First-principles data

WC gives Ag (Fm-3m) (remark: doubtful) a density of states N(E) averaged over approximately EF ± 0.4 eV of 0.291 states/eV per atom.
DFT (r2SCAN) predicts that a neutral missing Fe atom (v_Fe) (site 1 of 4) in Fe11Co5 (P4/mmm) (32-site supercell) has a density of states N(E) averaged over approximately EF ± 0.4 eV of 0.389 states/eV per atom, a spin polarization near the Fermi level of -33.30 %, a net spin magnetic moment per cell of 75.03 Bohr magnetons and a maximum local spin moment of 3.006 Bohr magnetons.
hybrid DFT (HSE06) predicts that substitutional Au on the Cu site (Au_Cu) in Mg6Pd2Cu (P-3m1) (site fraction 1/4) has a substitutional energy of -1.01 eV.
rVV10 predicts that HfNbSeSTe2 (P1) has a volume of 26.2 Å³ per atom.
hybrid DFT (HSE06) predicts that CaAu4Cd2 (I4/mmm) has a density of states N(E) averaged over approximately EF ± 0.4 eV of 0.276 states/eV per atom.
DFT (r2SCAN) predicts that a (100)-oriented MnAu2Ag surface (I-4m2) (8.0 Å thick film) has a surface energy σ of 1.20 J/m².
DFT (LDA) gives N substituting for S (site 1 of 2) in KS (P-62m) (1 in 18) a net spin magnetic moment per cell of 1 Bohr magnetons and a maximum local spin moment of 0.665 Bohr magnetons.
DFT-PBEsol predicts that MgTi5 (P-6m2) has a density of states N(E) averaged over approximately EF ± 0.4 eV of 1.214 states/eV per atom.
DFT (r2SCAN) predicts that a (100)-oriented Li2RaGeSe4 surface (I-42m) (3.5 Å thick film) has an ionization energy of 5.70 eV.
hybrid DFT (HSE06) predicts that the (110) surface of TiTaWAl (P4mm) (6.9 Å film) has an E_vac − EF of 4.78 eV.
r²SCANh gives substitutional O on the S site (O_S) (next to 6 Sr) in Sr4PbS5 (I4/mmm) (site fraction 1/25) a theoretical largest energy gap near the Fermi level of 2.137 eV and a theoretical highest occupied to lowest unoccupied eigenvalue gap of 2.137 eV.
PBEsol+DMFT gives the (001) surface of CrB4 (Pnnm) (5.7 Å film) a largest local d moment surviving at long times in the paramagnet of 0.575 Bohr magnetons, a highest instantaneous on-site magnetic moment of the d electrons of 1.929 Bohr magnetons and a ratio of the quasiparticle effective mass to the band mass of 1.371.
optB88-vdW predicts that a (100)-oriented WRh2Co surface (Ama2) (8.5 Å thick film) has a total magnetic moment per atom of 0.22 μ_B/atom.
MGGAC gives Ba2SnBi2 (Immm) a density of states N(E) averaged over approximately EF ± 0.2 eV of 0.344 states/eV per atom.
DFT-PBEsol gives a neutral missing Ru atom (v_Ru) in Mo3Ru2Ni (P-6m2) (54-site supercell) a density of states N(E) averaged over approximately EF ± 0.4 eV of 0.917 states/eV per atom.
DFT-PBEsol gives CuPtF6 (R-3) a bulk modulus B of 38 GPa.
HSEsol gives a (110)-oriented Ti3W2Zn surface (P4/mmm) (4.5 Å thick film) (remark: doubtful: it includes the strain energy of another functional's geometry) a surface energy σ of 2.60 J/m².
optPBE-vdW gives Nb4ReMo (P2/m) a density of states N(E) averaged over approximately EF ± 0.4 eV of 0.645 states/eV per atom.
vdW-DF3-opt2 predicts that a neutral missing Au atom (v_Au) (site 2 of 2) in ordered Zr1.5Ti1.5Au (Pmm2) (32 atoms per supercell, pure elements as reference) (remark: doubtful: it includes the strain energy of another functional's geometry) has an energy of formation of 4.13 eV.
HISS predicts that Cu3Sn (I4/mmm) has a density of states N(E) averaged over approximately EF ± 0.4 eV of 0.196 states/eV per atom.
GAM gives a neutral Zr vacancy (site 1 of 4) in Zr7CN6 (C2/m) (42-atom cell) a density of states N(E) averaged over approximately EF ± 0.4 eV of 0.277 states/eV per atom.
DFT (r2SCAN) gives substitutional Pd on the Hg site (Pd_Hg) in stannite Cu2HgSiTe4 (site fraction 1/4) a theoretical highest occupied to lowest unoccupied eigenvalue gap of 0.000 eV.
SG4 predicts that ordered Hf1.5Zr0.5N (P-3m1) has a density of states N(E) averaged over approximately EF ± 0.4 eV of 0.671 states/eV per atom.
DFT (r2SCAN) predicts that substitutional Sc on the Ca site (Sc_Ca) in CaPt3Al2 (P6/mmm) (16.7% Sc-doped) has a unit-cell edge length a of 5.573 Å, a length of lattice vector c of 3.900 Å, an average bond length at the dopant site (18 nearest neighbors) of 3.313 Å and a lattice volume change on a per-atom basis of -0.746 %.